We ran r2SCAN+rVV10 on TiV2Co6Sn3 in Immm and found that its density of states within about 0.4 eV of the Fermi level is 0.411 states/eV per atom, its spin polarisation near the Fermi level is 96.19 % and its largest spin moment on one atom is 1.226 μB. When Ti₃InN₂ in P6₃/mmc is calculated with HSE06, the density of states within about 0.4 eV of the Fermi level is 0.417 states/eV per atom.